Q: What does HSE06 + spin-orbit coupling give for holes in AgBa<sub>2</sub>Si<sub>3</sub> (space group Fddd)?
A: The Seebeck coefficient S at T = 600 K and doping concentration 1e+18 cm⁻³ is -36 uV/K, the Seebeck coefficient S at T = 600 K and doping concentration 1e+19 cm⁻³ is 9 uV/K, the Seebeck coefficient S at T = 600 K and doping concentration 1e+20 cm⁻³ is 202 uV/K and the Seebeck coefficient S at T = 600 K and doping concentration 1e+21 cm⁻³ is 72 uV/K.

Task: estimate the HSE06 + spin-orbit coupling result for electrons in GaSr<sub>2</sub>BaO<sub>4</sub>F (space group I4/mcm).
Answer: Seebeck coefficient S at T = 600 K and doping concentration 1e+18 cm⁻³ -462 uV/K, Seebeck coefficient S at T = 600 K and doping concentration 1e+19 cm⁻³ -268 uV/K and Seebeck coefficient S at T = 600 K and doping concentration 1e+20 cm⁻³ -102 uV/K

Q: What does r²SCAN + spin-orbit coupling give for holes in TaInBaO<sub>5</sub> (space group C2/c)?
A: The Seebeck coefficient S at T = 600 K and doping concentration 1e+18 cm⁻³ is 760 uV/K, the Seebeck coefficient S at T = 600 K and doping concentration 1e+19 cm⁻³ is 561 uV/K, the Seebeck coefficient S at T = 600 K and doping concentration 1e+20 cm⁻³ is 363 uV/K and the Seebeck coefficient S at T = 600 K and doping concentration 1e+21 cm⁻³ is 166 uV/K.

Task: estimate the HSE06 + spin-orbit coupling result for holes in cubic vacancy-ordered double perovskite Rb<sub>2</sub>TeI<sub>6</sub>.
Answer: Seebeck coefficient S at T = 600 K and doping concentration 1e+18 cm⁻³ 711 uV/K, Seebeck coefficient S at T = 600 K and doping concentration 1e+19 cm⁻³ 513 uV/K, Seebeck coefficient S at T = 600 K and doping concentration 1e+20 cm⁻³ 315 uV/K and Seebeck coefficient S at T = 600 K and doping concentration 1e+21 cm⁻³ 121 uV/K

Q: What does HSE06 + spin-orbit coupling give for electrons in NaTl-type GaLi?
A: The Seebeck coefficient S at T = 600 K and doping concentration 1e+18 cm⁻³ is 1 uV/K, the Seebeck coefficient S at T = 600 K and doping concentration 1e+19 cm⁻³ is 0 uV/K, the Seebeck coefficient S at T = 600 K and doping concentration 1e+20 cm⁻³ is -10 uV/K and the Seebeck coefficient S at T = 600 K and doping concentration 1e+21 cm⁻³ is -70 uV/K.

Q: What does HSE06 + spin-orbit coupling give for electrons in claudetite (As<sub>2</sub>O<sub>3</sub>)?
A: The Seebeck coefficient S at T = 600 K and doping concentration 1e+18 cm⁻³ is -639 uV/K, the Seebeck coefficient S at T = 600 K and doping concentration 1e+19 cm⁻³ is -441 uV/K, the Seebeck coefficient S at T = 600 K and doping concentration 1e+20 cm⁻³ is -249 uV/K and the Seebeck coefficient S at T = 600 K and doping concentration 1e+21 cm⁻³ is -95 uV/K.

Q: What does r²SCAN + spin-orbit coupling give for holes in MoZnCa<sub>2</sub>O<sub>6</sub> (space group P2<sub>1</sub>/c)?
A: The Seebeck coefficient S at T = 600 K and doping concentration 1e+18 cm⁻³ is 844 uV/K, the Seebeck coefficient S at T = 600 K and doping concentration 1e+19 cm⁻³ is 646 uV/K, the Seebeck coefficient S at T = 600 K and doping concentration 1e+20 cm⁻³ is 448 uV/K and the Seebeck coefficient S at T = 600 K and doping concentration 1e+21 cm⁻³ is 253 uV/K.

Q: What does HSE06 + spin-orbit coupling give for holes in VCa<sub>3</sub>N<sub>3</sub> (space group Cmcm)?
A: The Seebeck coefficient S at T = 600 K and doping concentration 1e+18 cm⁻³ is 778 uV/K, the Seebeck coefficient S at T = 600 K and doping concentration 1e+19 cm⁻³ is 580 uV/K, the Seebeck coefficient S at T = 600 K and doping concentration 1e+20 cm⁻³ is 381 uV/K and the Seebeck coefficient S at T = 600 K and doping concentration 1e+21 cm⁻³ is 176 uV/K.

Task: estimate the HSE06 + spin-orbit coupling result for electrons in sulvanite Cu3NbSe4 (space group P-43m).
Answer: Seebeck coefficient S at T = 600 K and doping concentration 1e+18 cm⁻³ -691 uV/K, Seebeck coefficient S at T = 600 K and doping concentration 1e+19 cm⁻³ -493 uV/K, Seebeck coefficient S at T = 600 K and doping concentration 1e+20 cm⁻³ -297 uV/K and Seebeck coefficient S at T = 600 K and doping concentration 1e+21 cm⁻³ -118 uV/K

Task: estimate the r²SCAN + spin-orbit coupling result for holes in SbS (space group P-3m1) (remark: The undoped crystal's own electrons and holes change the coefficient by 10 μV/K or more up to 10²⁰ per cm³ at 300 K, up to 10²⁰ at 600 K and up to 10²⁰ at 900 K, and the second set's often at heavier doping and lower temperature too. Those values, of which some even have their sign reversed, hang on the gap, and on giving electrons and holes the same relaxation time. r2SCAN usually makes a gap too narrow. HSE06 gives these bands a gap of 0.05 eV).
Answer: Seebeck coefficient S at T = 600 K and doping concentration 1e+18 cm⁻³ -30 uV/K, Seebeck coefficient S at T = 600 K and doping concentration 1e+19 cm⁻³ -27 uV/K, Seebeck coefficient S at T = 600 K and doping concentration 1e+20 cm⁻³ 10 uV/K and Seebeck coefficient S at T = 600 K and doping concentration 1e+21 cm⁻³ 36 uV/K

Q: What does r²SCAN + spin-orbit coupling give for electrons in monoclinic ZrO<sub>2</sub> (space group P2<sub>1</sub>/c)?
A: The Seebeck coefficient S at T = 600 K and doping concentration 1e+18 cm⁻³ is -708 uV/K, the Seebeck coefficient S at T = 600 K and doping concentration 1e+19 cm⁻³ is -510 uV/K, the Seebeck coefficient S at T = 600 K and doping concentration 1e+20 cm⁻³ is -314 uV/K and the Seebeck coefficient S at T = 600 K and doping concentration 1e+21 cm⁻³ is -136 uV/K.

Q: What does r²SCAN + spin-orbit coupling give for electrons in Sr<sub>6</sub>TeSe<sub>5</sub> (space group C2/m)?
A: The Seebeck coefficient S at T = 600 K and doping concentration 1e+18 cm⁻³ is -579 uV/K, the Seebeck coefficient S at T = 600 K and doping concentration 1e+19 cm⁻³ is -382 uV/K, the Seebeck coefficient S at T = 600 K and doping concentration 1e+20 cm⁻³ is -193 uV/K and the Seebeck coefficient S at T = 600 K and doping concentration 1e+21 cm⁻³ is -54 uV/K.

Q: What does r²SCAN + spin-orbit coupling give for holes in monoclinic K<sub>2</sub>TeCl<sub>6</sub>?
A: The Seebeck coefficient S at T = 600 K and doping concentration 1e+18 cm⁻³ is 744 uV/K, the Seebeck coefficient S at T = 600 K and doping concentration 1e+19 cm⁻³ is 546 uV/K, the Seebeck coefficient S at T = 600 K and doping concentration 1e+20 cm⁻³ is 348 uV/K and the Seebeck coefficient S at T = 600 K and doping concentration 1e+21 cm⁻³ is 152 uV/K.

Task: estimate the r²SCAN + spin-orbit coupling result for electrons in ordered RuSb<sub>0.5</sub>As<sub>1.5</sub> (space group Pm) (remark: The undoped crystal's own electrons and holes change the coefficient by 10 μV/K or more up to 10¹⁸ per cm³ at 300 K, up to 10¹⁹ at 600 K and up to 10²⁰ at 900 K, and the second set's often at heavier doping and lower temperature too. Those values, of which some even have their sign reversed, hang on the gap, and on giving electrons and holes the same relaxation time. r2SCAN usually makes a gap too narrow. HSE06 gives these bands a gap of 0.64 eV).
Answer: Seebeck coefficient S at T = 600 K and doping concentration 1e+18 cm⁻³ 41 uV/K, Seebeck coefficient S at T = 600 K and doping concentration 1e+19 cm⁻³ -204 uV/K, Seebeck coefficient S at T = 600 K and doping concentration 1e+20 cm⁻³ -251 uV/K and Seebeck coefficient S at T = 600 K and doping concentration 1e+21 cm⁻³ -107 uV/K

Q: What does r²SCAN + spin-orbit coupling give for electrons in Tl<sub>2</sub>TeCl<sub>6</sub> (space group Fm-3m)?
A: The Seebeck coefficient S at T = 600 K and doping concentration 1e+18 cm⁻³ is -657 uV/K, the Seebeck coefficient S at T = 600 K and doping concentration 1e+19 cm⁻³ is -459 uV/K, the Seebeck coefficient S at T = 600 K and doping concentration 1e+20 cm⁻³ is -266 uV/K and the Seebeck coefficient S at T = 600 K and doping concentration 1e+21 cm⁻³ is -95 uV/K.

Q: What does HSE06 + spin-orbit coupling give for electrons in Zn<sub>2</sub>Sr<sub>2</sub>As<sub>3</sub> (space group C2/m)?
A: The Seebeck coefficient S at T = 600 K and doping concentration 1e+18 cm⁻³ is -508 uV/K, the Seebeck coefficient S at T = 600 K and doping concentration 1e+19 cm⁻³ is -324 uV/K, the Seebeck coefficient S at T = 600 K and doping concentration 1e+20 cm⁻³ is -152 uV/K and the Seebeck coefficient S at T = 600 K and doping concentration 1e+21 cm⁻³ is -22 uV/K.